{"formula": "Ge11Si5", "sg": "P3m1", "case": "neutral V(Ge) (site 2 of 11), Si-rich limit, 48-atom supercell", "xc": "PBEsol", "defect formation energy [eV]": 2.21}
{"formula": "Cd4Se3Te", "sg": "Amm2", "case": "neutral Se(i), 32 atoms per supercell, pure elements as reference", "xc": "r2SCAN", "defect formation energy [eV]": 1.23}
{"formula": "intermetallic Sc4Pt2PdAg", "sg": "R-3m", "case": "neutral V(Sc) (8-fold site), 32 atoms per supercell, pure elements as reference", "xc": "HSE06", "remark": "doubtful: it includes the strain energy of another functional's geometry", "defect formation energy [eV]": 2.03}
{"formula": "Hf3Ta3NbC7 (hafnium tantalum niobium carbide)", "sg": "P1", "case": "neutral V(Ta) (site 3 of 3), 28 atoms per supercell, pure elements as reference", "xc": "r2SCAN+D3(BJ)", "defect formation energy [eV]": 6.27}
{"formula": "intermetallic LaPd7", "sg": "Fm-3m", "case": "neutral Pd(La), Pd-rich limit, 32-atom supercell", "xc": "HSE06", "remark": "doubtful: it includes the strain energy of another functional's geometry", "defect formation energy [eV]": 0.59}
{"formula": "SnMoTe4", "sg": "P-6m2", "case": "neutral Sn-on-Te antisite (next to 3 Sn), 24-atom cell, from the pure elements", "xc": "LDA", "remark": "doubtful: it includes the strain energy of another functional's geometry", "defect formation energy [eV]": -0.20}
{"formula": "NiSbAs", "sg": "Pmn2_1", "case": "neutral N(i), 24 atoms per supercell, pure elements as reference", "xc": "HSE06", "remark": "doubtful: it includes the strain energy of another functional's geometry", "defect formation energy [eV]": 2.82}
{"formula": "HfV2WO10 (hafnium vanadium tungsten oxide)", "sg": "P4", "case": "neutral Vac(V), 28 atoms per supercell, pure elements as reference", "xc": "HSE06", "remark": "doubtful: it includes the strain energy of another functional's geometry", "defect formation energy [eV]": 12.72}